formula & space group & functional & result \\
\hline
Co2HfSi2 & I4/mmm & PET-OMAD-S (machine-learned potential) & G_H 103.2 GPa; polycrystalline Young's modulus (Hill) 262.0 GPa; Poisson's ratio (Hill) 0.269; speed of sound (longitudinal, polycrystalline) 6.015 km/s; transverse acoustic velocity v_T in polycrystalline form 3.383 km/s; θ_D from the mean sound velocity 476.9 K \\
InGaAsP3 & P3m1 & GFN1-xTB (tight binding) & G_H 15.26 GPa; polycrystalline Young's modulus (Hill) 42.30 GPa; elastic stiffness constant C11 104.9 GPa; elastic stiffness constant C12 88.84 GPa; elastic stiffness constant C13 24.17 GPa; elastic stiffness constant C33 91.81 GPa \\
Al4PAsSb2 & I-42m & PET-OMat-S+D3(BJ) (machine-learned potential) & G_H 34.41 GPa; polycrystalline Young's modulus (Hill) 87.98 GPa; elastic stiffness constant C11 96.46 GPa; elastic stiffness constant C12 51.99 GPa; elastic stiffness constant C13 50.20 GPa; elastic stiffness constant C33 97.77 GPa \\
geikielite (MgTiO3) & R-3 & GGA-PBEsol & G_H 89.96 GPa; polycrystalline Young's modulus (Hill) 230.4 GPa; elastic stiffness constant C11 331.3 GPa; elastic stiffness constant C12 144.6 GPa; elastic stiffness constant C13 93.47 GPa; elastic stiffness constant C33 270.7 GPa \\
cubic Laves phase LaPt2 & - & PET-OMAD-S (machine-learned potential) & G_H 56.09 GPa; polycrystalline Young's modulus (Hill) 149.0 GPa; elastic stiffness constant C11 202.7 GPa; elastic stiffness constant C12 115.8 GPa; elastic stiffness constant C44 66.52 GPa; Poisson's ratio (Hill) 0.328 \\
SrHBr & P4/nmm & GGA-PBEsol & G_H 22.91 GPa; polycrystalline Young's modulus (Hill) 57.28 GPa; elastic stiffness constant C11 73.60 GPa; elastic stiffness constant C12 23.55 GPa; elastic stiffness constant C13 28.05 GPa; elastic stiffness constant C33 45.16 GPa \\
D022 TaAl3 & - & PET-OMAD-S (machine-learned potential) & G_H 83.93 GPa; polycrystalline Young's modulus (Hill) 205.7 GPa; Poisson's ratio (Hill) 0.225; speed of sound (longitudinal, polycrystalline) 5.823 km/s; transverse acoustic velocity v_T in polycrystalline form 3.468 km/s; θ_D from the mean sound velocity 457.7 K \\
CaCd2As2 & P-3m1 & PET-OMAD-S (machine-learned potential) & G_H 29.59 GPa; polycrystalline Young's modulus (Hill) 75.02 GPa; elastic stiffness constant C11 107.3 GPa; elastic stiffness constant C12 41.63 GPa; elastic stiffness constant C13 29.77 GPa; elastic stiffness constant C33 76.86 GPa \\